Simulation summary

DD-PBE0 on HSE06 geometries predicts that magnesium at the zirconium position paired with germanium at the zirconium position in monoclinic ZrO2 (P21/c) (charge -1, spin 1/2, about C1 symmetry, nucleus: Zr with 7 O at 2.05 to 2.31 Å, 3.64 Å from the atom with the most spin) (remark: this charge is never the stable one; the isotropic part lacks core polarization) has an axial ⁹¹Zr hyperfine coupling b (A∥ = a + 2b) of -1.06 MHz.